Simulation summary

Task: estimate the SevenNet-l3i5 (machine-learned potential) result for Cd<sub>2</sub>Hg<sub>2</sub>S<sub>3</sub>Se in Cm.
Answer: lowest optical phonon at the zone centre (negative if imaginary) 24.63 cm⁻¹